With MEAM (force field), we obtain for MnFe6Co [#25] a bulk modulus K of 179 GPa.
Calculations on InAl3NSb3 [#160] with SevenNet-l3i5 (machine-learned potential) yield a bulk modulus K of 52 GPa.
With r²SCAN, we obtain for Ca2In [#189] a bulk modulus K of 30 GPa.
With r²SCAN, we obtain for Ca2Ni3 [P-3m1] a bulk modulus K of 45 GPa.
Calculations on Mn2Rh3Ge [#164] with rVV10 yield a bulk modulus K of 184 GPa.
Calculations on Ru3Ni [#44] with HSE03 yield a bulk modulus K of 319 GPa.
With PBEsol, we obtain for PtGeS [#29] a bulk modulus K of 155 GPa.
With PBEsol, we obtain for BaNiPdP4 [#119] a bulk modulus K of 107 GPa.
Calculations on Cr6GaP [#200] with SevenNet-l3i5 (machine-learned potential) yield a bulk modulus K of 269 GPa.
Calculations on La4TiPS2 [#10] with PET-OMat-S (machine-learned potential) yield a bulk modulus K of 61 GPa.
Calculations on Ag2Zn2AlGaSe6 [#1] with HSE06 yield a bulk modulus K of 57 GPa.
With PET-OMat-S (machine-learned potential), we obtain for FeNbF6 [#225] a bulk modulus K of 72 GPa.
With r²SCAN, we obtain for GeSi3 [#115] (on the lattice of SnSi3) a bulk modulus K of 50 GPa.
With PET-OMat-S (machine-learned potential), we obtain for Hg2STe [Pmc21] (on the lattice of Cd2STe) a bulk modulus K of 45 GPa.
With PET-MAD-S 1.6+D3(BJ) (machine-learned potential), we obtain for ZrNAt [#59] a bulk modulus K of 42 GPa.
With r²SCAN, we obtain for BaAuZn2Pb [#107] (on the lattice of BaAuZn2Ge) a bulk modulus K of 99 GPa.
Calculations on Li2CdIn [#216] with PET-OMAD-S (machine-learned potential) yield a bulk modulus K of 41 GPa.
With PBEsol, we obtain for Sc4PdAu2Ga [#166] a bulk modulus K of 110 GPa.
With rVV10, we obtain for C2H7N3Se2 [#2] a bulk modulus K of 22 GPa.
With r²SCAN, we obtain for W3Pt [#223] (on the lattice of V3Pt) a bulk modulus K of 556 GPa.
With PET-OMat-S (machine-learned potential), we obtain for CaScPd2As2 [P-3m1] a bulk modulus K of 81 GPa.
Calculations on HfCo5 [#65] with PBEsol yield a bulk modulus K of 210 GPa.
Calculations on Ca3MgTe4O16 [#5] with MACE-MPA-0 (machine-learned potential) yield a bulk modulus K of 101 GPa.
With MACE-MPA-0+D3(BJ) (machine-learned potential), we obtain for Cu2ZnIn2Se5 [#8] a bulk modulus K of 61 GPa.